PBEsol, with HSE06's band energies gives GeSiC2 [P-4m2, #115] (carriers: electrons) a μn from full matrix elements, maximum over axes of 2200 cm² V⁻¹ s⁻¹, a μn in the basal plane of a hexagonal, trigonal or tetragonal structure of 1200 cm² V⁻¹ s⁻¹, an electron mobility along the c axis of 2200 cm² V⁻¹ s⁻¹, a μ(m*_DOS/m0)^(3/2) for electrons of 450 cm² V⁻¹ s⁻¹, an electron momentum scattering time of 280 fs and an abs(S) at ne = 10¹⁸ cm⁻³ (same model) of 350 uV/K.
PBEsol, with HSE06's band energies predicts that CuAlS2 [Pna2_1, #33] (carriers: electrons) has a μn from full matrix elements, maximum over axes of 680 cm² V⁻¹ s⁻¹, a μ(m*_DOS/m0)^(3/2) for electrons of 72 cm² V⁻¹ s⁻¹, an electron momentum scattering time of 87 fs, an abs(S) at ne = 10¹⁸ cm⁻³ (same model) of 260 uV/K, a relative contribution of acoustic phonons to the resistivity for conduction electrons, to the nearest 5 per cent of 5 % and a conduction-band density-of-states mass from the HSE06 band structure of 0.24 mₑ.
PBEsol, with HSE06's band energies predicts that LiTaIrGa [F-43m, #216] (carriers: electrons) has a μn from full matrix elements, maximum over axes of 310 cm² V⁻¹ s⁻¹, a μ(m*_DOS/m0)^(3/2) for electrons of 270 cm² V⁻¹ s⁻¹, an electron momentum scattering time of 78 fs, an abs(S) at ne = 10¹⁸ cm⁻³ (same model) of 440 uV/K, a relative contribution of acoustic phonons to the resistivity for conduction electrons, to the nearest 5 per cent of 0.00 % and a conduction-band density-of-states mass from the HSE06 band structure of 0.90 mₑ.
PBEsol, with HSE06's band energies gives HgBeSe2 [I-42d] (carriers: electrons) a μn from full matrix elements, maximum over axes of 470 cm² V⁻¹ s⁻¹, a μn in the basal plane of a hexagonal, trigonal or tetragonal structure of 470 cm² V⁻¹ s⁻¹, a μe ∥ c in a uniaxial crystal of 320 cm² V⁻¹ s⁻¹, a μ(m*_DOS/m0)^(3/2) for electrons of 27 cm² V⁻¹ s⁻¹, an electron momentum scattering time of 41 fs and an abs(S) at ne = 10¹⁸ cm⁻³ (same model) of 250 uV/K.
PBEsol, with HSE06's band energies predicts that TlYTe2 [R-3m, #166] (carriers: electrons) has a μn from full matrix elements, maximum over axes of 41 cm² V⁻¹ s⁻¹, a μn in the basal plane of a hexagonal, trigonal or tetragonal structure of 41 cm² V⁻¹ s⁻¹, a μe ∥ c in a uniaxial crystal of 27 cm² V⁻¹ s⁻¹, a weighted electron mobility of 180 cm² V⁻¹ s⁻¹, an electron momentum scattering time of 18 fs and an abs(S) at ne = 10¹⁸ cm⁻³ (same model) of 590 uV/K.
PBEsol, with HSE06's band energies predicts that AlBP2 [I-42d] (carriers: electrons) has a μn from full matrix elements, maximum over axes of 1300 cm² V⁻¹ s⁻¹, a μn in the basal plane of a hexagonal, trigonal or tetragonal structure of 1300 cm² V⁻¹ s⁻¹, a μe ∥ c in a uniaxial crystal of 450 cm² V⁻¹ s⁻¹, a μ(m*_DOS/m0)^(3/2) for electrons of 210 cm² V⁻¹ s⁻¹, an electron momentum scattering time of 190 fs and an abs(S) at ne = 10¹⁸ cm⁻³ (same model) of 310 uV/K.
PBEsol, with HSE06's band energies gives orthorhombic BiSbSe3 [Pnma, #62] (carriers: electrons) a μn from full matrix elements, maximum over axes of 83 cm² V⁻¹ s⁻¹, a μ(m*_DOS/m0)^(3/2) for electrons of 52 cm² V⁻¹ s⁻¹, an electron momentum scattering time of 19 fs, an abs(S) at ne = 10¹⁸ cm⁻³ (same model) of 450 uV/K, a relative contribution of acoustic phonons to the resistivity for conduction electrons, to the nearest 5 per cent of 5 % and a conduction-band density-of-states mass from the HSE06 band structure of 0.88 mₑ.
PBEsol, with HSE06's band energies gives PdO2 [P-3m1, #164] (carriers: electrons) a μn from full matrix elements, maximum over axes of 110 cm² V⁻¹ s⁻¹, a μn in the basal plane of a hexagonal, trigonal or tetragonal structure of 110 cm² V⁻¹ s⁻¹, a μe ∥ c in a uniaxial crystal of 84 cm² V⁻¹ s⁻¹, a μ(m*_DOS/m0)^(3/2) for electrons of 580 cm² V⁻¹ s⁻¹, an electron momentum scattering time of 53 fs and an abs(S) at ne = 10¹⁸ cm⁻³ (same model) of 570 uV/K.
PBEsol, with HSE06's band energies predicts that K2PtH4 [P4/mmm, #123] (carriers: electrons) has a μn from full matrix elements, maximum over axes of 120 cm² V⁻¹ s⁻¹, a μn in the basal plane of a hexagonal, trigonal or tetragonal structure of 33 cm² V⁻¹ s⁻¹, a μe ∥ c in a uniaxial crystal of 120 cm² V⁻¹ s⁻¹, a μ(m*_DOS/m0)^(3/2) for electrons of 17 cm² V⁻¹ s⁻¹, an electron momentum scattering time of 11 fs and an abs(S) at ne = 10¹⁸ cm⁻³ (same model) of 380 uV/K.
PBEsol, with HSE06's band energies predicts that Th2CO2 [P-3m1, #164] (carriers: both) has a μn from full matrix elements, maximum over axes of 92 cm² V⁻¹ s⁻¹, a μn in the basal plane of a hexagonal, trigonal or tetragonal structure of 89 cm² V⁻¹ s⁻¹, a μe ∥ c in a uniaxial crystal of 92 cm² V⁻¹ s⁻¹, a μ(m*_DOS/m0)^(3/2) for electrons of 150 cm² V⁻¹ s⁻¹, an electron momentum scattering time of 33 fs and an abs(S) at ne = 10¹⁸ cm⁻³ (same model) of 480 uV/K.
PBEsol, with HSE06's band energies gives BeAl2C2 [R3m, #160] (carriers: electrons) a μn from full matrix elements, maximum over axes of 1000 cm² V⁻¹ s⁻¹, a μn in the basal plane of a hexagonal, trigonal or tetragonal structure of 820 cm² V⁻¹ s⁻¹, a μe ∥ c in a uniaxial crystal of 1000 cm² V⁻¹ s⁻¹, a μ(m*_DOS/m0)^(3/2) for electrons of 450 cm² V⁻¹ s⁻¹, an electron momentum scattering time of 140 fs and an abs(S) at ne = 10¹⁸ cm⁻³ (same model) of 390 uV/K.
PBEsol, with HSE06's band energies predicts that 2H-SiC (carriers: electrons) has a μn from full matrix elements, maximum over axes of 2300 cm² V⁻¹ s⁻¹, a μn in the basal plane of a hexagonal, trigonal or tetragonal structure of 1400 cm² V⁻¹ s⁻¹, an electron mobility along the c axis of 2300 cm² V⁻¹ s⁻¹, a μ(m*_DOS/m0)^(3/2) for electrons of 710 cm² V⁻¹ s⁻¹, an electron momentum scattering time of 340 fs and an abs(S) at ne = 10¹⁸ cm⁻³ (same model) of 370 uV/K.
PBEsol, with HSE06's band energies gives InAlO3 [R3c, #161] (carriers: electrons) a μn from full matrix elements, maximum over axes of 240 cm² V⁻¹ s⁻¹, a μn in the basal plane of a hexagonal, trigonal or tetragonal structure of 240 cm² V⁻¹ s⁻¹, an electron mobility along the c axis of 170 cm² V⁻¹ s⁻¹, a μ(m*_DOS/m0)^(3/2) for electrons of 39 cm² V⁻¹ s⁻¹, an electron momentum scattering time of 41 fs and an abs(S) at ne = 10¹⁸ cm⁻³ (same model) of 300 uV/K.
PBEsol, with HSE06's band energies predicts that Ba2Sn4Te5S [P-3m1] (carriers: both) has a μn from full matrix elements, maximum over axes of 320 cm² V⁻¹ s⁻¹, a μn in the basal plane of a hexagonal, trigonal or tetragonal structure of 320 cm² V⁻¹ s⁻¹, a μe ∥ c in a uniaxial crystal of 6 cm² V⁻¹ s⁻¹, a μ(m*_DOS/m0)^(3/2) for electrons of 33 cm² V⁻¹ s⁻¹, an electron momentum scattering time of 25 fs and an abs(S) at ne = 10¹⁸ cm⁻³ (same model) of 320 uV/K.
PBEsol, with HSE06's band energies predicts that KSnSb [P6_3mc, #186] (carriers: electrons) has a μn from full matrix elements, maximum over axes of 350 cm² V⁻¹ s⁻¹, a μn in the basal plane of a hexagonal, trigonal or tetragonal structure of 350 cm² V⁻¹ s⁻¹, a μe ∥ c in a uniaxial crystal of 150 cm² V⁻¹ s⁻¹, a μ(m*_DOS/m0)^(3/2) for electrons of 220 cm² V⁻¹ s⁻¹, an electron momentum scattering time of 41 fs and an abs(S) at ne = 10¹⁸ cm⁻³ (same model) of 450 uV/K.
PBEsol, with HSE06's band energies gives BaSrZn4P4 [P-3m1] (carriers: electrons) a μn from full matrix elements, maximum over axes of 92 cm² V⁻¹ s⁻¹, a μn in the basal plane of a hexagonal, trigonal or tetragonal structure of 92 cm² V⁻¹ s⁻¹, a μe ∥ c in a uniaxial crystal of 12 cm² V⁻¹ s⁻¹, a μ(m*_DOS/m0)^(3/2) for electrons of 120 cm² V⁻¹ s⁻¹, an electron momentum scattering time of 18 fs and an abs(S) at ne = 10¹⁸ cm⁻³ (same model) of 500 uV/K.
PBEsol, with HSE06's band energies predicts that NaHoTe2 [R-3m, #166] (carriers: electrons) has a μn from full matrix elements, maximum over axes of 70 cm² V⁻¹ s⁻¹, a μn in the basal plane of a hexagonal, trigonal or tetragonal structure of 70 cm² V⁻¹ s⁻¹, an electron mobility along the c axis of 58 cm² V⁻¹ s⁻¹, a μ(m*_DOS/m0)^(3/2) for electrons of 86 cm² V⁻¹ s⁻¹, an electron momentum scattering time of 17 fs and an abs(S) at ne = 10¹⁸ cm⁻³ (same model) of 490 uV/K.
PBEsol, with HSE06's band energies predicts that cubic BAs [F-43m] (carriers: both) has a μn from full matrix elements, maximum over axes of 1600 cm² V⁻¹ s⁻¹, a μ(m*_DOS/m0)^(3/2) for electrons of 2100 cm² V⁻¹ s⁻¹, an electron momentum scattering time of 270 fs, an abs(S) at ne = 10¹⁸ cm⁻³ (same model) of 450 uV/K, a relative contribution of acoustic phonons to the resistivity for conduction electrons, to the nearest 5 per cent of 75 % and a conduction-band density-of-states mass from the HSE06 band structure of 1.18 mₑ.